We ran r2SCAN+rVV10 on the initially bare InP(110) surface at HBr coverage of 6.1 nm⁻² (surface area of 1.47 nm² per cell) (remark: a rebuilt layer, which a real surface needn't reach; from a provisional projection) and found that its mean Br-In ICOHP for added Br bonded to 1 In is -5.23 eV and its ICOBI_avg (Br–In) for added Br with 1 Br–In bonds is 0.86.

When Te(O) in low quartz (silica) (total magnetic moment 2 μB for q = +2 and 1 μB for q = +1, metastable configuration at q = +1) is calculated with DD-r2SCAN, the ΔQ (+2/+1) is 3.32 amu^½ Å and the ΔR_max between charge states +2 and +1 is 0.21 angstrom.